{"compound": "isolated TiO2(100) slab of 6 cation planes built from the α-PbO2-like Pbcn phase", "system": "indexed on a 4.5 × 5.5 × 4.9 Å cell, with 3 H2O taken up on each face per 27 Å² cell", "method": "PBEsol on r²SCAN+rVV10 geometries", "remark": "not checked against measurements; some molecules are loosely bound and turn easily; sensitive to the arrangement of H", "magnitude of the vacuum-level step across the film [eV]": 0.02}
{"compound": "surface reaction CH3CNHCH2_ads → CH3CNHCH_ads + H_ads on CoSi2(110), Co/Si termination", "method": "r²SCAN+rVV10//rev-vdW-DF2", "remark": "the same calculation in rev-vdW-DF2 missed its lab check", "activation barrier relative to the adsorbed reactant [eV]": 0.87}
{"compound": "gaseous ICl", "system": "name: iodine monochloride", "method": "binary-encounter-Bethe (BEB) theory on G0W0 levels//ωB97X-D3(BJ)", "remark": "this method missed its lab check", "σ_max (total electron-impact ionization) [Å²]": 8.75}
{"compound": "hydrogenated amorphous silicon carbonitride (SiCN:H) with 21% H (modelled as Si46N32C26H28)", "system": "reaction Si-H + H2 → Si-H + H2 of one molecule with one Si-H bond, at one 1.47 Å bond picked for a low transition state, with the attacked Si bonded to 1 H, 2 N and 1 C, and the leaving H to 1 Si, in the product", "method": "r²SCAN+rVV10", "remark": "the glass is a bond-switching model", "internuclear distance r between the target silicon and the molecule's hydrogen atom that attacks it [Å]": 1.47}